First-principles data

compound	method	remark	result
CaSr on amorphous HfO2	DFT-r2SCAN	a learned potential made the glass; this method failed a lab check: effective work function on HfO₂	effective work function 3.16 eV
LaMg deposited on a-HfSiO4	DFT-r2SCAN	a learned potential made the glass; this method failed a lab check: effective work function on HfO₂	effective work function 3.71 eV
CaGa deposited on a-ZrO2	DFT-r2SCAN	a learned potential made the glass; this method failed a lab check: effective work function on HfO₂	effective work function 3.49 eV
CoRe deposited on a-Al2O3	DFT-r2SCAN	a learned potential made the glass; this method failed a lab check: effective work function on HfO₂	effective work function 4.43 eV
Ba3Mo deposited on a-Al2O3	DFT-r2SCAN	a learned potential made the glass; this method failed a lab check: effective work function on HfO₂	effective work function 3.27 eV
Hf3Lu deposited on a-SiO2	DFT-r2SCAN	a learned potential made the glass	effective work function 3.41 eV; separated-electrode WF 3.01 eV; unrelaxed interfacial separation energy per unit area 3.26 J/m²
IrSc deposited on a-ZrO2	DFT-r2SCAN	a learned potential made the glass; this method failed a lab check: effective work function on HfO₂	effective work function 3.73 eV
Sr3Au deposited on a-ZrO2	DFT-r2SCAN	a learned potential made the glass; this method failed a lab check: effective work function on HfO₂	effective work function 3.49 eV
Zr3Fe on amorphous ZrO2	DFT-r2SCAN	a learned potential made the glass; this method failed a lab check: effective work function on HfO₂	effective work function 3.68 eV
TaW deposited on a-ZrO2	DFT-r2SCAN	a learned potential made the glass; this method failed a lab check: effective work function on HfO₂	effective work function 3.96 eV
CaZr deposited on a-Al2O3	DFT-r2SCAN	a learned potential made the glass; this method failed a lab check: effective work function on HfO₂	effective work function 3.21 eV
Nb3Pt deposited on a-ZrO2	DFT-r2SCAN	a learned potential made the glass; this method failed a lab check: effective work function on HfO₂	effective work function 4.04 eV
Pd3Hf deposited on a-HfO2	DFT-r2SCAN	a learned potential made the glass; this method failed a lab check: effective work function on HfO₂	effective work function 4.14 eV
Ca3Pt deposited on a-HfO2	DFT-r2SCAN	a learned potential made the glass; this method failed a lab check: effective work function on HfO₂	effective work function 3.30 eV
Y3Ta deposited on a-SiO2	DFT-r2SCAN	a learned potential made the glass	effective work function 3.25 eV; separated-electrode WF 2.88 eV
Ca3Ta deposited on a-HfSiO4	DFT-r2SCAN	a learned potential made the glass; this method failed a lab check: effective work function on HfO₂	effective work function 3.63 eV
Ru3Cu on amorphous Al2O3	DFT-r2SCAN	a learned potential made the glass; this method failed a lab check: effective work function on HfO₂	effective work function 4.43 eV
GaY deposited on a-ZrO2	DFT-r2SCAN	a learned potential made the glass; this method failed a lab check: effective work function on HfO₂	effective work function 3.62 eV
AlLu on amorphous HfO2	DFT-r2SCAN	a learned potential made the glass; this method failed a lab check: effective work function on HfO₂	effective work function 3.33 eV
Mn3Ru deposited on a-HfSiO4	DFT-r2SCAN	a learned potential made the glass; this method failed a lab check: effective work function on HfO₂	effective work function 4.50 eV
MnSi3 deposited on a-Al2O3	DFT-r2SCAN	a learned potential made the glass; this method failed a lab check: effective work function on HfO₂	effective work function 4.10 eV
InMg deposited on a-ZrO2	DFT-r2SCAN	a learned potential made the glass; this method failed a lab check: effective work function on HfO₂	effective work function 3.54 eV
Mo deposited on a-Al2O3	DFT-r2SCAN	a learned potential made the glass; this method failed a lab check: effective work function on HfO₂	effective work function 3.97 eV
Cu3Nb on amorphous SiO2	DFT-r2SCAN	a learned potential made the glass	effective work function 4.17 eV; separated-electrode WF 4.19 eV; unrelaxed interfacial separation energy per unit area 0.701 J/m²